At the ωB97M-V//ωB97X-D3(BJ) level, the gas-phase dissociative ionization e⁻ + H2CN → HCN⁺ + H + 2 e⁻ (parent molecule: methaniminyl radical) (remark: not checked against measurements) shows a reaction threshold energy from thermochemistry at 0 K of 14.52 eV.
At the B2GP-PLYP-D3(BJ)//ωB97X-D3(BJ) level, dissociative electron attachment to gas-phase Ga(OAc)2 producing Ga(OAc)⁻ and OAc (remark: not checked against measurements) shows a reaction threshold energy from thermochemistry at 0 K of 2.36 eV.
At the PBE0-D3(BJ)//ωB97X-D3(BJ) level, the gas-phase dissociative electron attachment e⁻ + ZnEt2(SMe2) → ZnEt(SMe2)⁻ (as loosely held pieces) + C2H5 (remark: not checked against measurements) shows a reaction threshold energy from thermochemistry at 0 K of 2.00 eV.
At the CCSD(T)//ωB97X-D3(BJ) level, gas-phase SiCl2⁺ production via e⁻ + SiCl2(OH2) → SiCl2⁺ + H2O + 2e⁻ (remark: not checked against measurements) shows a reaction threshold energy from thermochemistry at 0 K of 10.03 eV.
According to r²SCAN-D4//ωB97X-D3(BJ), the gas-phase dissociative ionization e⁻ + HNC → NH + C⁺ + 2 e⁻ (parent molecule: hydrogen isocyanide) has a reaction threshold energy from thermochemistry at 0 K of 20.51 eV.
According to CCSD(T)//ωB97X-D3(BJ), dissociative electron attachment to gas-phase SOF3 yielding SF3⁻ + O (remark: not checked against measurements) has a reaction threshold energy from thermochemistry at 0 K of 0.99 eV.
At the PBE0-D3(BJ)//ωB97X-D3(BJ) level, dissociative electron attachment to gas-phase RhH(PF3)4 yielding Rh(PF3)4⁻ + H (remark: not checked against measurements) shows a reaction threshold energy from thermochemistry at 0 K of -0.69 eV.
At the ωB97M-V//ωB97X-D3(BJ) level, the gas-phase dipolar dissociation e⁻ + Ni(CO)3(N2) → Ni(CO)3⁻ + N2⁺ + e⁻ (remark: not checked against measurements) shows a reaction threshold energy from thermochemistry at 0 K of 15.25 eV.
At the B2GP-PLYP-D3(BJ)//ωB97X-D3(BJ) level, F⁻ production by DEA to gas-phase TiF4(NH3) with TiF3(NH3) as the neutral fragment (remark: not checked against measurements) shows a reaction threshold energy from thermochemistry at 0 K of 2.08 eV.
At the B2GP-PLYP-D3(BJ)//ωB97X-D3(BJ) level, H⁻ production by DEA to gas-phase RhH(PF3)3 with Rh(PF3)3 as the neutral fragment (remark: not checked against measurements) shows a reaction threshold energy from thermochemistry at 0 K of 2.64 eV.
According to r²SCAN-D4//ωB97X-D3(BJ), the gas-phase ion-pair formation e⁻ + Si(OMe)2(OEt) → Si(OMe)2⁺ + OEt⁻ + e⁻ (remark: not checked against measurements) has a reaction threshold energy from thermochemistry at 0 K of 9.64 eV.
According to PBE0-D3(BJ)//ωB97X-D3(BJ), the gas-phase dissociative electron attachment e⁻ + 1,3-C4H6 → CH2CHCHCH + H⁻ (parent molecule: 1,3-butadiene) (remark: not checked against measurements) has a reaction threshold energy from thermochemistry at 0 K of 4.03 eV.
At the r²SCAN-D4//ωB97X-D3(BJ) level, electron-induced dipolar dissociation (DD) of an isolated ZnCl molecule into Zn⁺ and Cl⁻ (remark: not checked against measurements) shows a reaction threshold energy from thermochemistry at 0 K of 8.21 eV.
At the ωB97M-V//ωB97X-D3(BJ) level, the gas-phase dissociative ionization e⁻ + Ir(C5Me5)(CO)2 → Ir(C5Me5)(CO) + CO⁺ + 2 e⁻ (remark: not checked against measurements; a ground state's spin is unsure) shows a reaction threshold energy from thermochemistry at 0 K of 16.98 eV.
According to ωB97M-V//ωB97X-D3(BJ), the gas-phase dissociative ionization e⁻ + SiH3(NC4H8) → SiH2(NC4H8)⁺ + H + 2 e⁻ (ligand: pyrrolidino) (remark: not checked against measurements) has a reaction threshold energy from thermochemistry at 0 K of 9.86 eV.
According to PBE0-D3(BJ)//ωB97X-D3(BJ), the gas-phase dissociative electron attachment e⁻ + ZrF4(NMe3) → ZrF3(NMe3)⁻ + F (remark: not checked against measurements) has a reaction threshold energy from thermochemistry at 0 K of 6.40 eV.
According to r²SCAN-D4//ωB97X-D3(BJ), dissociative electron attachment to gas-phase ZnFI yielding ZnF⁻ + I (remark: not checked against measurements) has a reaction threshold energy from thermochemistry at 0 K of 1.35 eV.
According to r²SCAN-D4//ωB97X-D3(BJ), electron-impact cracking of WCl5(OH) gas to WCl4(OH)⁺ + Cl + 2e⁻ (remark: not checked against measurements) has a reaction threshold energy from thermochemistry at 0 K of 10.55 eV.
At the ωB97M-V//ωB97X-D3(BJ) level, dissociative electron attachment to gas-phase Ni(C2H4)(CO)2 producing Ni(CO)2⁻ and C2H4 (remark: not checked against measurements; the double hybrid and the other functionals disagree) shows a reaction threshold energy from thermochemistry at 0 K of 0.90 eV.
According to ωB97M-V//ωB97X-D3(BJ), the gas-phase dissociative ionization e⁻ + BCl2(OEt) → BCl2 + OEt⁺ (rearranged) + 2 e⁻ (remark: not checked against measurements) has a reaction threshold energy from thermochemistry at 0 K of 12.13 eV.
At the r²SCAN-D4//ωB97X-D3(BJ) level, the gas-phase ion-pair dissociation e⁻ + Re(O)H → ReO⁺ + H⁻ + e⁻ (remark: not checked against measurements; a ground state's spin is unsure) shows a reaction threshold energy from thermochemistry at 0 K of 11.03 eV.
According to r²SCAN-D4//ωB97X-D3(BJ), the gas-phase ion-pair dissociation e⁻ + SOBr → SO⁺ + Br⁻ + e⁻ (remark: not checked against measurements) has a reaction threshold energy from thermochemistry at 0 K of 9.22 eV.
At the PBE0-D3(BJ)//ωB97X-D3(BJ) level, the gas-phase dissociative electron attachment e⁻ + Sr(C5Me5) → Sr + C5Me5⁻ (remark: not checked against measurements) shows a reaction threshold energy from thermochemistry at 0 K of 1.44 eV.
At the ωB97M-V//ωB97X-D3(BJ) level, the gas-phase dissociative ionization e⁻ + TiCl2(NEt2) → TiCl2 + NEt2⁺ (rearranged) + 2 e⁻ (remark: not checked against measurements) shows a reaction threshold energy from thermochemistry at 0 K of 8.39 eV.